Computed values

r2SCAN run on Ge3C2 (#119), neutral C vacancy defect (site 1 of 2), 50-atom simulation cell finished: DOS near E_F (about ±0.4 eV) = 0.129 states/eV per atom
r2SCAN run on CaGe2P2 (#166), substitutional Sb on the Ge site, 1/14 substitution finished: DOS near E_F (about ±0.4 eV) = 0.184 states/eV per atom
r2SCAN run on Mg2La2BiSbO (#63) finished: DOS near E_F (about ±0.4 eV) = 0.437 states/eV per atom, enthalpy of mixing ΔH_mix from the I4/mmm end members Mg2La2Sb2O and Mg2La2Bi2O = 2.100 meV per atom
TM run on 6R-tantalum(IV) sulfide, substitutional Te on the Ta site (site 2 of 2), 1/8 substitution finished: DOS near E_F (about ±0.4 eV) = 0.436 states/eV per atom